Computed values

r2SCAN run on germanium (Ge), N_Ge–Sb_Ge, at the measured lattice, charge 0, atom: Ge with 1 N at 1.94 Å and 3 Ge at 2.44 to 2.53 Å, 1.9 Å from the defect finished: ground-state partial charge on germanium from Bader analysis = 0.50 e, Δq_Bader(Ge) relative to the pristine bulk = 0.50 e
r2SCAN+rVV10 run on α-cristobalite SiO2(101) with 4.9 single silanols per nm², band of the Si-O stretch of OH bonded to Si (mixed with the bend of OH bonded to Si; motion of the slab's own bonds; the 3rd highest in wavenumber of 3 such; one mode per cell) at the reacting site after the step O-H* + SiPh(OMe)3 → O-SiPh(OMe)2* + MeOH, 1.6 nm² cell (remark: the product may have lower forms) finished: mean bond length ⟨r⟩ of the stretching bonds = 1.628 angstrom, Cartesian IFC between the bonded atoms in the bond direction = 26.6 eV/Å², share of the assigned vibration in the band = 57 %